Calculated properties

1. gas-phase ion-pair formation e⁻ + SbMe2(NiPr2) → SbMe2⁻ + NiPr2⁺ (rearranged) + e⁻: r²SCAN-D4//ωB97X-D3(BJ) (remark: not checked against measurements) thermodynamic threshold (T = 0 K) 5.89 eV
2. α-quartz SiO2(0001) with 9.7 geminal silanols per nm², etch step (*O)2SiF2 + HF(g) + MeOH(g) → (*O)SiF3 + *OH + CH3OH(g) (HF breaking the Si-O back bond, with MeOH as the proton's relay), 1.44 nm² cell: HSE06-D3(BJ)//r²SCAN+rVV10 with a ωB97M-V cluster correction (remark: not checked against measurements) energy of co-adsorption of both molecules prior to reaction (exothermic negative) -1.39 eV, energy of reaction for infinitely separated reactants and products 0.06 eV, relative energy of the adsorbed product state (separated reactants = 0) -0.41 eV